Calculated properties

We ran PET-OMAD-S (machine-learned potential) on Ga6NSbP2As2 [Pm] and found that its incompressibility is 73 GPa.
When FeMnB8 [P2/m] is calculated with DFT-r2SCAN, the incompressibility is 283 GPa.
We ran PET-MAD-S 1.6 (machine-learned potential) on Ba3Zn4Ge2 [C2/m] and found that its incompressibility is 38 GPa.
We ran DFT-PBEsol on NiCoV2Si2 [R-3m] and found that its incompressibility is 184 GPa.
When Hf2ScCaN4 [Imma] is calculated with PET-MAD-S 1.6 (machine-learned potential), the incompressibility is 200 GPa.
When HgCdSSe [P3m1] is calculated with DFT-PBEsol, the incompressibility is 56 GPa.
We ran PET-MAD-S 1.6 (machine-learned potential) on GaIn4P2As3 [C2] and found that its incompressibility is 61 GPa.
When LuClBr2 [C2/m] is calculated with r2SCAN+D3(BJ), the incompressibility is 12 GPa.
We ran DFT-PBEsol on Ti2Hf4SiGe3 [Amm2] and found that its incompressibility is 147 GPa.
When RbLiHgF6 [P312] is calculated with PET-MAD-S 1.6 (machine-learned potential), the incompressibility is 27 GPa.
When ScYMg14 [P4/mmm] is calculated with BEEF-vdW, the incompressibility is 39 GPa.
When Nb2NiS4Se2 [C2/m] is calculated with rVV10, the incompressibility is 43 GPa.
When Zn4Rh6SrBa [P6/mmm] is calculated with DFT-HSE06, the incompressibility is 116 GPa.
We ran PET-OMat-S (machine-learned potential) on Ni6Pt5PdFe2Mn2 [Fmm2] and found that its incompressibility is 178 GPa.
We ran PET-MAD-S 1.6 (machine-learned potential) on AlZn5Ag4 [P4/mmm] and found that its incompressibility is 88 GPa.
When MgSr2Sb2 [Cmc21] is calculated with SevenNet-0 (machine-learned potential), the incompressibility is 30 GPa.
When Ni2BaSi [R-3m] is calculated with MACE-MPA-0 (machine-learned potential), the incompressibility is 70 GPa.
We ran DFT-r2SCAN on AlScYN3 [Cm] and found that its incompressibility is 163 GPa.
When In5Ni6Mg [C2/m] is calculated with SevenNet-l3i5 (machine-learned potential), the incompressibility is 118 GPa.
When AlLiK2H6 [Fm-3m] is calculated with DFT-r2SCAN, the incompressibility is 33 GPa.
We ran SevenNet-0+D3(BJ) (machine-learned potential) on Hf2ZrSe5S [Cm] and found that its incompressibility is 33 GPa.
We ran DFT-r2SCAN on Bi2LiK2Rb3 [R-3m] and found that its incompressibility is 12 GPa.
When BaSr3Sb2O [I4mm] is calculated with DFT-r2SCAN, the incompressibility is 40 GPa.
We ran PET-OMat-S (machine-learned potential) on La4MgCaSe6 [P2/m] and found that its incompressibility is 57 GPa.